Simulation summary

| crystal | symmetry | system | theory | V/N [A^3/atom] |
|---|---|---|---|---|
| Sr$_2$CaTi$_3$O$_9$ | Cmmm | uniaxially strained by -2% along [010] | rigid-ion Morse (force field) | 11.7 |
| TeSe$_5$ | C2 | ε$_{biax}$ = +0.5% in the (010) plane | DFT-PBEsol | 25.5 |